[GGA-PBEsol] MgPd14In (space group No. 123), neutral Pd vacancy defect (VPd) (site 4 of 5), simulation box of 32 atoms: DOS near E_F (about ±0.4 eV) = 1.181 states/eV per atom
[AM05] ZrRuFeSn (space group No. 215): DOS near E_F (about ±0.4 eV) = 0.371 states/eV per atom
[HSE] Sn3Ge8Si3 (space group No. 8), In substitutional on Ge (InGe) (site 5 of 8), 1/16 substitution: DOS near E_F (about ±0.4 eV) = 0.124 states/eV per atom
[GGA-PBEsol] Nb5Te4 (space group No. 87), Pb substitutional on Nb (PbNb) (12-fold site), 1/15 substitution: DOS near E_F (about ±0.4 eV) = 0.684 states/eV per atom
[LAK] ScTi2Al4 (space group I4/mmm): DOS near E_F (about ±0.4 eV) = 0.781 states/eV per atom
[HSE] Ni5Cu3In4 (space group No. 10), Al substitutional on In (AlIn) (next to 3 Cu and 7 Ni), 1/8 substitution: DOS near E_F (about ±0.4 eV) = 0.357 states/eV per atom
[GGA-PBEsol] Mg5PdZn2 (space group No. 69): DOS near E_F (about ±0.4 eV) = 0.310 states/eV per atom
[GGA-PBEsol] Ag4Cu (space group No. 12) (remark: doubtful: it relaxed to a cell whose proportions differ from the given one's by over 8%): DOS near E_F (about ±0.4 eV) = 0.270 states/eV per atom
[r²SCAN] SrLaGa2 (space group No. 2), neutral Ga on the La site (GaLa), simulation box of 32 atoms: DOS near E_F (about ±0.4 eV) = 0.629 states/eV per atom
[GGA-PBEsol] Ru2Co3 (space group No. 156), Pd substitutional on Co (PdCo) (site 4 of 6), with 16.7% palladium: DOS near E_F (about ±0.4 eV) = 1.042 states/eV per atom, degree of spin polarisation around E_F = -21.33 %, total spin magnetic moment of the cell = 7.644 μ_B, largest on-site spin moment = 1.828 μ_B
[r²SCAN] V4Pt5Pd (space group P4/mmm), Ir substituting for Pt (site 3 of 3), 10% Ir: DOS near E_F (about ±0.4 eV) = 0.758 states/eV per atom
[AM05] LaAg4Sn (space group No. 216), neutral Sn vacancy defect (VSn), simulation box of 24 atoms: DOS near E_F (about ±0.4 eV) = 0.264 states/eV per atom